Simulation summary

Q: What does optB88-vdW//rev-vdW-DF2 give for the reaction CH3CH2CH2CH3* → CH3CH2CH2CH2* + H* on Si-terminated CoSi2(111) (remark: the same calculation in rev-vdW-DF2 missed its lab check)?
A: The barrier height from the adsorbed reactant to the transition state is 1.40 eV and the E$_{TS}$ relative to the gas-phase reactant is 0.94 eV.

Q: What does RPBE//rev-vdW-DF2 give for the reaction CoCp(CO)2* → CoCp(CO)* + CO* on Al/Co-terminated CoAl(110) (remark: the program warned about an electronic state; it probably has a faster way to split)?
A: The barrier height from the adsorbed reactant to the transition state is 0.04 eV and the E$_{TS}$ relative to the gas-phase reactant is -1.23 eV.

Q: What does r²SCAN+rVV10//rev-vdW-DF2 give for the reaction MoCp(NO)* → Mo(Cp)* + NO* on Mo(321) (remark: the same calculation in rev-vdW-DF2 missed its lab check; a lower path, on which other bonds change too, may exist)?
A: The barrier height from the adsorbed reactant to the transition state is 0.86 eV.

Task: estimate the optB88-vdW//rev-vdW-DF2 result for the reaction AlCpCl2* → AlCpCl* + Cl* on Al/Ni-terminated NiAl(110) (remark: the same calculation in rev-vdW-DF2 missed its lab check).
Answer: barrier height from the adsorbed reactant to the transition state 0.39 eV and E$_{TS}$ relative to the gas-phase reactant -1.38 eV

Q: What does optB88-vdW//rev-vdW-DF2 give for Si(CH$_3$)(OH)(a) → CH$_3$(a) + SiOH(a) on the tungsten (110) surface (remark: the same calculation in rev-vdW-DF2 missed its lab check)?
A: The barrier height from the adsorbed reactant to the transition state is 0.64 eV.

Task: estimate the rev-vdW-DF2 result for the surface reaction CO$_2$_ads → CO_ads + O_ads on Ir(111) with 9.7 × 10¹⁴ cm⁻² of preadsorbed O (1.03 nm² cell) (remark: this method missed its lab check on clean surfaces' barriers; the layer rearranges into a higher form than its reference, and a lower one may exist; the search may have missed a lower arrangement of the layer).
Answer: barrier height from the adsorbed reactant to the transition state 1.85 eV, E$_a$,rev (from separately adsorbed products) 0.81 eV, E$_{TS}$ relative to the gas-phase reactant 1.64 eV and ΔE$_{TS}$ relative to the clean surface (gas-phase reference for both) 1.32 eV

Q: What does rev-vdW-DF2 give for dissociation of adsorbed NbBr$_5$ into NbBr$_4$* and Br* on Si-terminated NbSi$_2$(10$\bar{1}$2) (remark: this method missed its lab check; it probably has a faster way to split)?
A: The barrier height from the adsorbed reactant to the transition state is 0.13 eV and the E$_{TS}$ relative to the gas-phase reactant is -2.76 eV.

Task: estimate the r²SCAN+rVV10//rev-vdW-DF2 result for the reaction AlCpI* → AlI* + (Cp)* on Al-terminated Al3Ta(110) (remark: the same calculation in rev-vdW-DF2 missed its lab check).
Answer: barrier height from the adsorbed reactant to the transition state 0.76 eV

Task: estimate the optB88-vdW//rev-vdW-DF2 result for the reaction RuO(cymene)* → RuO* + cymene* on Ru(0001) (cymene: p-cymene) (remark: the same calculation in rev-vdW-DF2 missed its lab check; only an estimate, as no saddle converged).
Answer: barrier height from the adsorbed reactant to the transition state 1.34 eV

Task: estimate the RPBE//rev-vdW-DF2 result for the elementary step CH$_3$CH(CH$_3$)OH* → CH$_3$CH(CH$_3$)O* + H* over the silicon-terminated (021) facet of C49-phase TiSi$_2$ (axis convention a < c < b).
Answer: barrier height from the adsorbed reactant to the transition state 0.78 eV and E$_{TS}$ relative to the gas-phase reactant 0.73 eV

Task: estimate the RPBE//rev-vdW-DF2 result for the surface step CH$_3$CH$_2$CH$_2$CH$_3$(ads) → CH$_3$CH$_2$CH$_2$CH$_2$(ads) + H(ads) on CsCl-structured RuSi(110) with mixed Ru/Si termination (remark: the reactant is unbound in this method, so this means little).
Answer: barrier height from the adsorbed reactant to the transition state 1.28 eV

Q: What does RPBE//rev-vdW-DF2 give for the dissociation of adsorbed Mo(NH)Cl into adsorbed MoNCl and H on Mo/N-terminated β-Mo$_2$N(001)?
A: The barrier height from the adsorbed reactant to the transition state is 1.07 eV.

Task: estimate the r²SCAN+rVV10//rev-vdW-DF2 result for the reaction I2* → 2 I* on Si-terminated IrSi(011) (axes b < a < c) (remark: the same calculation in rev-vdW-DF2 missed its lab check; the saddle is mainly another motion than the bond's breaking).
Answer: barrier height from the adsorbed reactant to the transition state 0.02 eV and E$_{TS}$ relative to the gas-phase reactant -1.30 eV

Q: What does rev-vdW-DF2 give for H loss from Ta(NH)Cl$_4$* to give TaNCl$_4$* and H* on the N-terminated (10$\bar{1}$1) facet of epsilon-TaN (remark: this method missed its lab check; a bond is so stretched that an adsorbate may be little more than its pieces; the barrier may be far too high, as the path may not begin at the reactant's lowest pose)?
A: The barrier height from the adsorbed reactant to the transition state is 1.91 eV.

Q: What does rev-vdW-DF2 give for Ti(HBr)(NH)Br$_2$* → Ti(NH)Br$_2$* + HBr* on N/Ti-terminated TiN(100) (remark: this method missed its lab check; freeing the products takes more than this barrier; a reactant or product has no intact minimum)?
A: The barrier height from the adsorbed reactant to the transition state is 0.09 eV.

Q: What does r²SCAN+rVV10//rev-vdW-DF2 give for the reaction HCl* → Cl* + H* on Si-terminated tetragonal MoSi2(112) precovered with 3.2 CH per nm² (1.24 nm² cell) (remark: the same calculation in rev-vdW-DF2 missed its lab check on clean surfaces' barriers)?
A: The barrier height from the adsorbed reactant to the transition state is 0.07 eV, the E$_a$,rev (from separately adsorbed products) is 2.38 eV and the ΔE$_{TS}$ relative to the clean surface (gas-phase reference for both) is -0.19 eV.